DFT results

With DFT-r2SCAN, we obtain for the Oᵢ defect in osmium (P6₃/mmc) (most favorable position, O 4-fold coordinated by Os) a minimum O-Os distance of 1.90 Å and a distance from O to the nearest ideal Os lattice site of 1.51 Å.